{"compound": "ZnCuS2", "space_group": "R3m", "method": "r2SCAN", "optical reflectivity R at 450 nm [%]": 8, "optical reflectivity R at 550 nm [%]": 3, "optical reflectivity R at 633 nm [%]": 32, "optical reflectivity R at 650 nm [%]": 48}
{"compound": "IrPdLiF6", "space_group": "P-31c", "method": "r2SCAN", "energy above hull (E_hull) [meV per atom]": 16, "cohesive energy Ec [eV atom⁻¹]": 3.90, "density ρ [g/cc]": 6.44, "E_form (SOC) [eV atom⁻¹]": -1.902}